First-principles data

At the vdW-DF-C09 level, neutral antisite tungsten on the yttrium sublattice in YWO4 (Cmmm) (pure-element reservoirs, 24-atom supercell) (remark: doubtful: it includes the strain energy of another functional's geometry) shows a formation energy E_f of 5.7 eV. According to DFT-PBEsol, Ca2Pb3As3O12Br (P63/m) has a volume per atom of 15 Å3/atom. At the optPBE-vdW level, a neutral molybdenum vacancy in W3MoC4 (P-6m2) (pure-element reservoirs, 32-atom supercell) shows a formation energy E_f of 5.8 eV. According to r²SCAN+rVV10, the (010) surface of HgZn2Se3 (Cc) (6.2 Å film) has an ionization potential (IP) of 5.8 eV. At the TM level, MgO (P63mc) shows a calculated E_g^dir of 3.544 eV. Experiment gives MgO (Fm-3m) a band gap of 7.67 eV (ground-state structure, not zinc-blende). At the DFT-r2SCAN level, Hg substituting for Au in LaAuGa2Al4 (P4/mmm) (25% Hg) shows an a-axis lattice constant of 4.408 angstrom, a c of 8.084 angstrom, an average nearest-neighbor distance at the 8-coordinate dopant site of 2.684 angstrom and a per-atom volume change ΔV/V_0 of 1.308 %. At the r²SCAN+rVV10 level, the (110) facet of TaCoCuAl (F-43m) (10.5 Å thin film) shows a surface energy per unit area of 2.6 J/m². At the DFT-r2SCAN level, a (10-10) film of Zr6PdSe2 (≈13-Å-thick layer with the outermost Zr substituted by Hf, indices in the ordered crystal's lattice basis) shows a near-Fermi-level density of states (DOS, window half-width ≈ 0.2 eV) of 0.839 states/eV per atom.